Computed values

We ran r2SCAN on HSE06 geometries on the vacancy-H pair (V_Ga–Hᵢ) in wurtzite GaN (#186) (charge 0, spin 1, about Cs symmetry, nucleus: Ga with 4 N at 1.93 to 1.95 Å, 1.93 Å from the atom with the most spin, mean of 2 alike, the lower in isotropic coupling's size of 2 such) and found that its ⁶⁹Ga quadrupole coupling constant is 10.5 MHz and its net spin within the atom's Voronoi cell is -0.007 electrons.